DFT results

Task: estimate the DFT-r2SCAN result for a neutral As self-interstitial in trigonal Al2AsBi in #156 (36-atom host supercell, chemical potentials taken from the elemental phases) (remark: doubtful: it includes the strain energy of another functional's geometry).
Answer: ΔE_f 1.39 eV

Task: estimate the DFT (LDA) result for a Bi atom occupying a Se lattice site in trigonal Mo2S3Se in #164 (1-in-6 replacement) (remark: doubtful).
Answer: total magnetization of the cell 0.458 Bohr magnetons and largest atomic spin magnetic moment 0.067 Bohr magnetons

Task: estimate the BLYP result for a sheet of Bi4Sb2S9.
Answer: ionisation energy 5.73 eV

Task: estimate the DFT (LDA) result for L12 PtNi3 (111) (film 4.2 angstroms in thickness) (remark: doubtful: it includes the strain energy of another functional's geometry).
Answer: surface energy 2.31 J m⁻²